Crystal & Symmetry & System & Method & Cell volume per atom [Å3/atom] \\
\hline
PdHgPb4 & I422 & -1% uniaxial strain along [001] & DFT-PBE & 27.0 \\
cubic Ga$_{2}$PAs & F$\bar{4}$3m & - & DFT-PBEsol & 21.3 \\